Calculated properties

Calculations on a (1 1 0)-oriented surface of sodium metaantimonite (NaSbO2) [C2/c] (d_slab = 9.2 Å) with WC yield a calculated smallest direct gap of 1.845 eV.
Calculations on the (11-20) surface of NaSnP [P63mc] (7.9 Å film) with PBE0@PBE yield a calculated smallest direct gap of 2.209 eV.